DFT results

r2SCAN predicts that the (100) facet of tetragonal KPtGa6 in #129 has a work function φ of 3.77 eV.
r2SCAN predicts that the (100) facet of orthorhombic HfTa3Si2 in #42 has a work function φ of 4.52 eV.